Calculated properties

crystal & space group & system & method & result \\
\hline
ordered Sn$_{0.5}$Ge$_{0.5}$SSe & Cm, #8 & +2% biaxial strain in the (100) plane & HSE06+D3 & maximum first-shell bond length around germanium 2.567 Å; (100) out-of-plane strain -1.422 % \\
ordered Sn$_{0.25}$Ge$_{0.5}$Si$_{0.25}$O$_2$ & Cmmm, #65 & +1.6% uniaxial strain along [010] & DFT-r2SCAN & maximum first-shell bond length around germanium 1.914 Å; mean strain normal to the load axis -0.147 % \\